* TiNbO₄ (space group Cmmm, No. 65): mBEEF average DOS within approximately ±0.2 eV of the Fermi level 0.532 states/eV per atom
* V₂TiWS₈ (space group Pmm2, No. 25): r2SCAN+D3(BJ) (remark: without LO-TO splitting) highest Γ-point phonon frequency 431 cm⁻¹
* Cr4Ga (space group I4/m): HSE06 elastic modulus C33 445.3 GPa, elastic modulus C44 162.7 GPa, ν (Hill average) 0.251, polycrystalline longitudinal sound velocity 7.465 km/s, polycrystalline transverse sound velocity 4.304 km/s, θ_D^el 627.5 K
* Ca₃AlO (space group Pm3̄m, No. 221), -0.5% strain applied along the [110] axis: HSE06 (remark: doubtful: the k-mesh, or the interpolation on it, may be too coarse) cell volume per atom 23 A^3/atom
* Pb₂CdS₂Se (space group Cm, No. 8), +3% equibiaxial strain in (001), other strain components zero: PBEsol lowest zone-center optical phonon frequency (negative if imaginary) 34.77 cm⁻¹
* TaNb₃Mo₂C₃ (space group P3m1, No. 156): OFR2 (remark: doubtful: it includes the strain energy of another functional's geometry) formation energy per atom -0.5 eV per atom
* Ga₃SbN₂ (space group Cmc2₁, No. 36): r2SCAN+rVV10 calculated direct band gap 1.511 eV
* CaLaAlSi (space group Amm2, No. 38): TASK average DOS within approximately ±0.4 eV of the Fermi level 0.411 states/eV per atom
* alpha-KrF₂, at a pressure of 4 GPa: SevenNet-0+D3(BJ) (machine-learned potential) lowest zone-center optical phonon frequency (negative if imaginary) 64.42 cm⁻¹
* MgVRh₂ (space group P4/mmm, No. 123): r2SCAN bulk modulus K 149 GPa
* Y₂In₂GaN₅ (space group R3̄m, No. 166), biaxially strained by -2.25% in the (101̄0) plane: GW (G0W0@HSE06) calculated band gap 2.4 eV
* 2H-GaSb: r2SCAN (remark: doubtful) c-axis lattice thermal conductivity at 300 K 27.55 W m-1 K-1; vs experimental value: GaSb (zincblende, F-43m): thermal conductivity 0.35 W/(cm K) (300 K)